Simulation summary

| Crystal | Space group | System | Theory | Volume [Å³ per atom] |
|---|---|---|---|---|
| As3 Ca3 Pd2 | Cmcm | no spin | r²SCAN | 21.8 |